First-principles data

We ran r2SCAN shifted to the HSE06 gap on KTP-type CsTiO(AsO$_{4}$) and found that its refractive index along the a axis at 589 nm is 1.91, its refractive index at 589 nm for light polarized along b is 1.91 and its refractive index at 589 nm for light polarized along c is 1.97. In the lab, CsTiO(AsO4) (Pna21) shows a refractive index of 1.8795 (at 633 nm, least principal value) and a refractive index of 1.9596 (at 633 nm, greatest principal value).
When Sr4SiAs4 [P42/nmc] is calculated with r2SCAN+rVV10 shifted to the HSE06 gap, the ordinary-ray index of refraction at a wavelength of 589 nm is 3.48 and the refractive index at 589 nm for light polarized along c is 3.41.
When triclinic C$_{18}$H$_{10}$Ca$_{2}$CuO$_{14}$ [P$\bar{1}$, no. 2] is calculated with r2SCAN+rVV10 shifted to the HSE06 gap, the refractive index at 589 nm for light polarized at 12° to a is 1.59, the index of refraction at 589 nm for light polarized 25° from the c-axis is 1.90 and the 589 nm refractive index along an indicatrix axis inclined at 11° to b is 1.92.
When triclinic C$_{20}$H$_{22}$CdN$_{8}$O$_{6}$ [P$\bar{1}$, no. 2] is calculated with r2SCAN+rVV10 shifted to the HSE06 gap, the index of refraction at 589 nm for light polarized 47° from the c-axis is 1.51, the refractive index at 589 nm for light polarized at 38° to a is 1.94 and the 589 nm refractive index along an indicatrix axis inclined at 40° to b is 2.52.
When monoclinic CdSbSe$_{2}$Cl [C2/m, no. 12] is calculated with r2SCAN+rVV10 shifted to the HSE06 gap, the index of refraction at 589 nm for light polarized 33° from the c-axis is 2.86, the refractive index at 589 nm for light polarized at 30° to a is 3.64 and the refractive index at 589 nm for light polarized along b is 3.79.
When YCuS2 [R-3m] is calculated with r2SCAN+rVV10 shifted to the HSE06 gap, the ordinary-ray index of refraction at a wavelength of 589 nm is 2.28 and the refractive index at 589 nm for light polarized along c is 2.45.
When triclinic C$_{10}$H$_{12}$Cl$_{2}$CuN$_{4}$O$_{2}$ [P$\bar{1}$, no. 2] is calculated with r2SCAN+rVV10 shifted to the HSE06 gap, the refractive index at 589 nm for light polarized at 18° to a is 1.63, the 589 nm refractive index along an indicatrix axis inclined at 41° to b is 1.85 and the index of refraction at 589 nm for light polarized 42° from the c-axis is 1.93.
We ran r2SCAN+U shifted to the HSE06 gap on orthorhombic MgNiTiO(PO$_{4}$)$_{2}$ [Pnma, no. 62] and found that its refractive index along the a axis at 589 nm is 1.83, its refractive index at 589 nm for light polarized along b is 1.78 and its refractive index at 589 nm for light polarized along c is 1.82.